Computed values

## fluorinated α-Al2O3(0001), with 5.1 terminal F and 5.1 bridging F per nm², recoil ejection of F from the surface, kick along the outward normal to the F atom, which has 3 F-Al bonds to the surface and lies 2.33 Å below the highest atom, 1.37 nm² cell at 0 K, one trajectory after a recoil of 14.99 eV
r2SCAN molecular dynamics results
instantaneous restoring force experienced by F at time 4.41 fs: 3.09 eV/Å
instantaneous restoring force experienced by F at time 9.07 fs: 5.77 eV/Å
instantaneous restoring force experienced by F at time 13.39 fs: 6.99 eV/Å
instantaneous restoring force experienced by F at time 19.45 fs: 4.62 eV/Å
instantaneous restoring force experienced by F at time 26.44 fs: 2.97 eV/Å
instantaneous restoring force experienced by F at time 35.99 fs: 1.88 eV/Å